Computed values

At the rigid-ion Morse (force field) level, SnO2 (C2) (+2% biaxial strain in the (001) plane, other dimensions held) shows a total energy per atom referenced to zero strain of 6.639 meV per atom and an average in-plane stress (σxx + σyy)/2 (tensile > 0) of 1.653 GPa. According to PBE0, SrCaTi2O6 (Cmcm) (-1% biaxial strain in the (001) plane) has a calculated direct band gap of 4.241 eV.